Simulation summary

H-terminated Si(111) with one H per top-layer Si atom, etch step (*Si)SiH(OH)2 + H(g) → *Si• + SiH2(OH)2(g) (H• breaking the last Si-Si back bond), cell area 1.15 nm²
functional: r²SCAN+rVV10
difference in zero-point vibrational energy between the separated products and the separated reactants: 0.19 eV

SiBr3N(CH3)2(a) → N(CH3)2(a) + SiBr3(a) at the Si-terminated MoSi2(112) surface, tetragonal polymorph
functional: r²SCAN+rVV10//rev-vdW-DF2
remark: the same calculation in rev-vdW-DF2 missed its lab check; only an estimate, as no saddle converged
energy barrier for the surface reaction from the adsorbed initial state: 1.11 eV
TS energy vs. gas-phase reactant: 0.02 eV

amorphous In-Ga-Zn-O (In:Ga:Zn = 5:1:3), Zn atom (bonded to 5 O; to 4 O without the defect; 3.30 Å from the defect) at interstitial H (charge -1; as a hydroxyl; nearest metals Zn at 2.7 Å, In at 2.8 Å, In at 2.8 Å, In at 2.8 Å and Zn at 2.9 Å)
functional: HSE06 on r²SCAN geometries
remark: such values missed their lab check; a learned potential made the glass; it may ionize in a larger cell; metals trap two of the electrons, and in HSE06 such forms are almost never as stable as charge +1; includes a lasting rearrangement of the glass
C_Q (e²qQ/h) of ⁶⁷Zn: 17.3 MHz

a-SiO2, surface OH number density = 4.1 per nm², etch step (*O)2SiF2 + HF(g) + HF(g) → (*O)SiF3 + *OH + HF(g) (HF breaking the Si-O back bond, with a second HF as the proton's relay; once the site has reacted with 1 HF), initial Si site coordination: 2 F at 1.57/1.57 Å + 2 O at 1.61/1.61 Å, A_cell = 1.45 nm²
functional: r²SCAN+rVV10
remark: one patch of a glass that a learned potential made; one site of one small amorphous model; the surface is metastable, as it has a lower form
d(Si–F) of the new bond in the product: 1.57 Å
d(O–H) of the new bond in the product: 0.96 Å